First-principles data

gas-phase dissociation Rh(CO)(CNMe) → Rh(CNMe) + CO, CNMe: methyl isocyanide by r2SCAN-D4//ωB97X-D3(BJ) (remark: not checked against measurements) => ΔE<sub>diss</sub>(0 K) 2.06 eV